DFT results

We ran BEEF-vdW on a neutral Se vacancy (site 1 of 3) in TaHfSe₃Te [P3m1, No. 156] (24-atom cell, from the pure elements) (remark: doubtful: it includes the strain energy of another functional's geometry) and found that its energy of formation is 3.56 eV. We ran DFT (PBEsol) on a neutral S vacancy (3-fold site) in calcium tin sulfide CaSn₂S₄ [Ama2, No. 40] (28-atom cell, from the pure elements) and found that its energy of formation is 1.08 eV. We ran r2SCAN+SOC on a neutral W vacancy (site 1 of 3) in Ta6W5Ru [Immm] (24-atom cell, from the pure elements) (remark: doubtful: it includes the strain energy of another functional's geometry) and found that its energy of formation is 3.00 eV. We ran HSE06 hybrid DFT on a neutral Al-on-In antisite in In4Ga3AlSe8 [P-42m] (32-atom cell, from the pure elements) (remark: doubtful: it includes the strain energy of another functional's geometry) and found that its energy of formation is 0.53 eV. We ran HSE06 hybrid DFT on a neutral Co vacancy (next to 4 Co, 4 Ru and 4 W) in Ti-W-Ru-Co compound TiWRu₃Co₃ [P4mm, No. 99] (32-atom cell, from the pure elements) (remark: doubtful: it includes the strain energy of another functional's geometry) and found that its energy of formation is 1.84 eV. When a neutral O vacancy (site 1 of 4) in ZnAl4O7 [C2/c] (48-atom cell, from the pure elements) is calculated with MACE-MPA-0 (machine-learned potential), the energy of formation is 6.92 eV. When a neutral La vacancy in La-Ru-Pd-Al compound LaRuPd₂Al₄ [R3̄m, No. 166] (32-atom cell, from the pure elements) is calculated with rMS-RPBEl (remark: doubtful: it includes the strain energy of another functional's geometry), the energy of formation is 3.57 eV. When neutral interstitial Te in TaZrSe₂Te₂ [P3̄m1, No. 164] (24-atom cell, from the pure elements) is calculated with r2SCAN+D3(BJ), the energy of formation is 2.30 eV. We ran BEEF-vdW on a neutral H interstitial defect in hafnium tantalum titanium selenide HfTaTi₂Se₈ [Cm, No. 8] (36-atom cell, from the pure elements) (remark: doubtful: it includes the strain energy of another functional's geometry) and found that its energy of formation is 1.09 eV. We ran SevenNet-0 (machine-learned potential) on a neutral O vacancy in GaPOS3 [P1] (36-atom cell, from the pure elements) and found that its energy of formation is 3.44 eV. We ran DFT (PBEsol) on a neutral O interstitial defect in Nb-Co-Ag compound NbCo₄Ag [F4̄3m, No. 216] (24-atom cell, from the pure elements) and found that its energy of formation is -0.47 eV. We ran PET-OMat-S (machine-learned potential) on neutral interstitial Y in Y-Sc-Ru-Ag compound YScRuAg [P4mm, No. 99] (32-atom cell, from the pure elements) and found that its energy of formation is 4.50 eV.